First-principles data

compound  system  method  remark  energy barrier for hopping into an adjacent W vacancy [eV]
Nb at an W site in a-W4N  site-averaged  r²SCAN  not checked against measurements; a learned potential made the glass; sites were chosen for an easy hop of the host's atom  0.55
Ag at an W site in a-W39Si23N38  site-averaged  r²SCAN  not checked against measurements; a learned potential made the glass; sites were chosen for an easy hop of the host's atom  1.18